crystal & symmetry & method & width of hyperbolic range [eV] & mean interband ε2 from 800 to 2500 nm \\
\hline
orthorhombic Ca2 Ge1 Pt2 & Fdd2, #43 & r2SCAN & 0.00 & 34 \\
orthorhombic Au1 Ca3 Pd3 & Cmcm, #63 & r2SCAN & 0.00 & 30 \\
Sr3Pd3Zn & Cmcm & r2SCAN & 0.00 & 33 \\
orthorhombic Ca2 Mg2 Zn1 & Cmc2$_1$, #36 & r2SCAN & 0.00 & 52 \\
monoclinic Al3 Au8 Y3 & C2/m, #12 & r2SCAN & 0.00 & 49 \\
Sc3PtO & Cmcm & r2SCAN & 0.00 & 31 \\
orthorhombic In3 Mg2 Sr3 & Cmcm, #63 & r2SCAN & 0.00 & 28 \\
tetragonal Bi2 Cu2 La1 O4 Te2 & I4/mmm, #139 & r2SCAN+rVV10 & 0.43 & 3.8 \\
orthorhombic La6 Pd1 Zn5 & Cmmm, #65 & r2SCAN & 0.00 & 37 \\
trigonal Ga2 Pd3 Sc1 & P$\bar{3}$m1, #164 & r2SCAN & 0.00 & 25 \\
tetragonal Fe4 Ni5 & I4/mmm, #139 & r2SCAN & 0.00 & 24 \\
Y3As2Se & Immm & r2SCAN & 0.00 & 0.50 \\
orthorhombic Ba1 Pd10 Y1 & Pmmm, #47 & r2SCAN & 0.00 & 38 \\
ZrTaPd14 & P4/mmm & r2SCAN & 0.00 & 34 \\
tetragonal La5 Mg3 & P4/mmm, #123 & r2SCAN & 0.00 & 38 \\
Sr2Au4Ge3Sb & P-4m2 & r2SCAN & 0.00 & 34 \\